interstitial C near the interface of SiO2 on the polar faces of 4H-SiC, 4.2 Å into the 4H-SiC from interface 1, the Si face, (0001), of 4H-SiC against SiO2, bonded to 1 C + 2 Si at charge +2, bonded to 1 C + 3 Si at charge -2 by HSE06 (remark: one site in one model; its depth differs with its charge; this method missed its lab check) => isotropic C-13 HFC of the atom with the most spin, q = -1 39.3 MHz